According to rev-vdW-DF2, NH2NH adsorbed on Ru(0001) precovered with 1.3 chd per nm² (1.59 nm² cell, chd: 1,3-cyclohexadiene) (remark: this method missed its lab check on clean surfaces; the search may have missed a lower arrangement of the layer; the clean surface's cell may differ in width) has a change in adsorption energy relative to the clean surface (positive = weaker binding) of 0.25 eV.